{"formula": "CaHg2", "sg": "Fd-3m", "case": "ISPIN = 1", "xc": "r2SCAN meta-GGA", "density [g/cm³]": 9.65, "states at Fermi level [per eV per atom]": 0.44}
{"formula": "RbClF2", "sg": "I4/mcm", "xc": "r²SCAN+rVV10", "density [g/cm³]": 3.33, "energy above competing phases [meV/atom]": 7, "cohesive energy [eV/atom]": 2.82}